Calculated properties

| Crystal | Space group | Case | Functional | Remark | net magnetic moment of the simulation cell (spin only) [μB] | Largest local magnetic moment (spin contribution) [μB] |
|---|---|---|---|---|---|---|
| Al4P2AsSb | Pm | Se substituting for As, 1 in 4 | PBE | doubtful | 0.165 | 0.018 |
| 4H-zinc monosulfide | - | neutral Zn monovacancy (site 2 of 2), 32-site supercell | PW91 | doubtful: the moment doesn't fit the electron count, so bands are partly filled on this k-mesh | 0.638 | 0.067 |
| Al2SeS | - | Cd substituting for Al (next to 1 Al and 3 S) in a sheet, 4.17% Cd doping | LDA | - | 1 | 0.233 |
| gamma-gallium monoselenide | - | neutral Se-on-Ga antisite defect (site 2 of 2), (0001)-oriented, in-plane biaxial strain of -1%, supercell size 28 atoms | PBE+D4 | - | 1.064 | 0.249 |